Q: What does PET-MAD-S 1.6 (machine-learned potential) give for PbPd6Sn (R-3m) (superlattice with a 2 + 2 repeat)?
A: The compression modulus is 131 GPa.

Q: What does HSEsol give for CrMoP2 (P-3m1) (superlattice with a 1 + 1 repeat)?
A: The compression modulus is 244 GPa.

Task: estimate the PET-OMat-S (machine-learned potential) result for Ba2BiH2Mg2Sb (P2_1/m) (superlattice with a 2 + 2 repeat).
Answer: compression modulus 28 GPa

Task: estimate the PET-OMAD-S (machine-learned potential) result for Ti4CdAu (P4/mmm) (1 + 1 superlattice).
Answer: compression modulus 107 GPa

Q: What does PET-OMat-S (machine-learned potential) give for Si4TaTi (F222) (superlattice with a 1 + 1 repeat)?
A: The compression modulus is 160 GPa.

Q: What does Stillinger-Weber (force field) give for Hg4SSe4TeZn2 (Cm) (superlattice with a 1 + 1 repeat)?
A: The compression modulus is 59 GPa.

Q: What does MACE-MPA-0 (machine-learned potential) give for Co4GaInNb4 (P4/m) (superlattice with a 1 + 1 repeat)?
A: The compression modulus is 187 GPa.

Task: estimate the PET-OMat-S (machine-learned potential) result for AuIr3Ni (P2/c) (superlattice with a 2 + 2 repeat).
Answer: compression modulus 245 GPa

Task: estimate the MACE-MPA-0 (machine-learned potential) result for FeRu2Sc3 (P4/mmm).
Answer: compression modulus 117 GPa

Q: What does r²SCAN give for BiCoGaInLa (Pmm2) (superlattice with a 2 + 2 repeat)?
A: The compression modulus is 69 GPa.

Q: What does PET-MAD-S 1.6 (machine-learned potential) give for InLiPd4 (F-43m)?
A: The compression modulus is 115 GPa.

Q: What does r²SCAN give for GeIrP (Pmn2_1)?
A: The compression modulus is 185 GPa.

Task: estimate the PET-OMat-S (machine-learned potential) result for As2HfMn2 (I4/mmm).
Answer: compression modulus 172 GPa

Q: What does PET-OMAD-S (machine-learned potential) give for Au2Li2SSe (C2/m) (superlattice with a 2 + 2 repeat)?
A: The compression modulus is 27 GPa.

Task: estimate the GGA-PBEsol result for GaPd (Pm-3m).
Answer: compression modulus 160 GPa

Q: What does PET-OMat-S (machine-learned potential) give for TaCuNiPd (P21/m) (1 + 1 superlattice)?
A: The compression modulus is 193 GPa.